Li$_{3}$CuCl$_{4}$ [R3m, rhombohedral], neutral Li vacancy (site 3 of 3), supercell of 32 atoms; r²SCAN+rVV10; total magnetization of the cell 1 Bohr magnetons; largest single-site spin moment (m$_{max}$) 0.209 Bohr magnetons
Al4P2AsSb [P3m1], neutral Al vacancy (next to 1 As and 3 Sb), 72-atom cell; OFR2 (remark: doubtful: the moment doesn't fit the electron count, so bands are partly filled on this k-mesh); total magnetization of the cell 0.501 Bohr magnetons; largest single-site spin moment (m$_{max}$) 0.035 Bohr magnetons
Mn$_{2}$SnS$_{6}$ [C2/m, monoclinic], neutral S vacancy (next to 1 Mn and 2 Sn), supercell of 27 atoms; LDA (remark: doubtful: the moment doesn't fit the electron count, so bands are partly filled on this k-mesh); total magnetization of the cell 16.71 Bohr magnetons; largest single-site spin moment (m$_{max}$) 3.099 Bohr magnetons
W$_{5}$CrN$_{6}$ [P3m1, trigonal], neutral W vacancy (site 5 of 5), supercell of 48 atoms; PBEsol (remark: doubtful); total magnetization of the cell 6.062 Bohr magnetons
InGaNAs [Pmc21], Si substituting for N, 1 in 8; r2SCAN; total magnetization of the cell 0.940 Bohr magnetons; largest single-site spin moment (m$_{max}$) 0.171 Bohr magnetons
CsNaPH [P3m1, trigonal], substitutional Ge impurity at the P site, 25% Ge-doped; TM; total magnetization of the cell 1 Bohr magnetons; largest single-site spin moment (m$_{max}$) 0.282 Bohr magnetons
In$_{6}$N$_{5}$As [P3m1, trigonal], neutral In vacancy (site 3 of 6), supercell of 36 atoms; r2SCAN (remark: doubtful: the moment doesn't fit the electron count, so bands are partly filled on this k-mesh); total magnetization of the cell 1.376 Bohr magnetons; largest single-site spin moment (m$_{max}$) 0.371 Bohr magnetons
In$_{2}$Al$_{2}$BAs$_{5}$ [R3m, rhombohedral], neutral In vacancy (site 1 of 2), supercell of 40 atoms; HSE06 (remark: doubtful); total magnetization of the cell 0.500 Bohr magnetons; largest single-site spin moment (m$_{max}$) 0.094 Bohr magnetons
delafossite CuGaO$_{2}$ [R$\bar{3}$m, rhombohedral], substitutional Au impurity at the Ga site, 14.3% Au-doped; r²SCAN+D3(BJ)-ATM; total magnetization of the cell 2 Bohr magnetons; largest single-site spin moment (m$_{max}$) 0.801 Bohr magnetons
Rb3RhF6 [P-1], neutral Rb vacancy (7-fold site), 30-atom cell; PBEsol; total magnetization of the cell 1 Bohr magnetons; largest single-site spin moment (m$_{max}$) 0.279 Bohr magnetons
NaAcTe$_{2}$ [R$\bar{3}$m, rhombohedral], neutral Li interstitial, supercell of 28 atoms; PBEsol (remark: doubtful); total magnetization of the cell 0.189 Bohr magnetons; largest single-site spin moment (m$_{max}$) 0.012 Bohr magnetons
ordered Hf$_{0.75}$Zr$_{0.25}$S$_{1.25}$Te$_{0.75}$ [Pm, monoclinic], neutral Hf vacancy (4-fold site), supercell of 24 atoms; LDA; total magnetization of the cell 0.002 Bohr magnetons; largest single-site spin moment (m$_{max}$) 0.000 Bohr magnetons
TiMo$_{2}$Se$_{2}$Te$_{4}$ [P3m1, trigonal], neutral Te vacancy (site 1 of 4), supercell of 36 atoms; LDA; total magnetization of the cell 0.000 Bohr magnetons; largest single-site spin moment (m$_{max}$) 0.000 Bohr magnetons
beta-ZnMoO$_{4}$, substitutional Se impurity at the Zn site, 1 in every 4 substituted; r2SCAN; total magnetization of the cell 2 Bohr magnetons
Cd$_{2}$SnO$_{4}$ [Pbam, orthorhombic], substitutional Zn impurity at the Sn site, 1 in every 4 substituted; r2SCAN; total magnetization of the cell 2 Bohr magnetons; largest single-site spin moment (m$_{max}$) 0.285 Bohr magnetons
In2Ga2AlN5 [Cm], C substituting for N (next to 2 Ga and 2 In), 1 in 25; EV93; total magnetization of the cell 1 Bohr magnetons; largest single-site spin moment (m$_{max}$) 0.261 Bohr magnetons